r2SCAN meta-GGA run on Li₂MnReO₆ (lithium manganese rhenium oxide) (R3̄) finished: volumetric mass density = 6.07 g cm⁻³, cohesive energy = 5.11 eV/atom